First-principles data

Compound & Case & Theory & Remark & Result \\
\hline
(111)-oriented silicon in which every top surface atom carries one H atom & etch step (*Si)3Si(NH2) + HF(g) → (*Si)2SiF(NH2) + *SiH (HF breaking the Si-Si back bond), simulation cell of 1.15 nm² & transition-state theory on rev-vdW-DF2//r2SCAN+rVV10 & r2SCAN+rVV10 missed its lab check on barriers & decadic logarithm of the barrier-crossing frequency per vacant site in s⁻¹ from the gas at 1 Torr and 25 °C -19.5; decadic logarithm of the barrier-crossing frequency per vacant site in s⁻¹ from the gas at 1 Torr and 250 °C -10.1; decadic logarithm of the barrier-crossing frequency per vacant site in s⁻¹ from the gas at 1 Torr and 600 °C -5.0; log10 k (k in s⁻¹, reaction from the adsorbed state, 25 °C) -17.5; log10 k (k in s⁻¹, reaction from the adsorbed state, 250 °C) -4.8; log10 k (k in s⁻¹, reaction from the adsorbed state, 600 °C) 2.1 \\
trimethylsilylated α-cristobalite SiO$_2$(101) with 2.4 OSiMe3 and 2.4 OH per nm² & etch step (*O)Si(CH3)3 + HCl(g) → *OH + SiCl(CH3)3(g) (HCl breaking the last Si-O back bond), surface area of 1.63 nm² per cell & transition-state theory on HSE06-D3(BJ)//r2SCAN+rVV10 & r2SCAN+rVV10 missed its lab check on barriers & common logarithm of the reaction frequency per free site in s⁻¹ at 25 °C, gas supplied at 1 Torr -21.0; common logarithm of the reaction frequency per free site in s⁻¹ at 250 °C, gas supplied at 1 Torr -11.1; common logarithm of the reaction frequency per free site in s⁻¹ at 600 °C, gas supplied at 1 Torr -5.8; log10 of the surface reaction rate constant in s⁻¹ at 25 °C, from the adsorbed state -18.8; log10 of the surface reaction rate constant in s⁻¹ at 250 °C, from the adsorbed state -5.7; log10 of the surface reaction rate constant in s⁻¹ at 600 °C, from the adsorbed state 1.3 \\